Calculated properties

Q: What does PBEsol ΔSCF on r2SCAN+rVV10 geometries give for a Xe atom (bonded to Hf of the surface) of reacted XeF2 (split into Xe (on Hf) and 2 × F (on Hf)) on hydroxylated m-HfO2(-111) slab with 2.3 singly coordinated and 2.3 bridge-bonded OH groups per nm² of surface (adsorbate coverage of 0.76 per nm²) (remark: not checked against measurements; other products may be lower)?
A: The ΔBE(Xe 3d5/2) vs. gas-phase XeF2 (reference Xe bonded to 2 F) is -3.86 eV.